Calculated properties

formula	space group	system	method	remark	classical migration barrier in the [010] direction (no zero-point correction) [eV]	diffusion barrier along [010] with r2SCAN zero-point correction [eV]
Ni2Si	Pnma	B migration by the interstitial mechanism	RPBE on rescaled r2SCAN geometries	not checked against measurements; reaching this path from the most stable site may cost more	0.39	0.36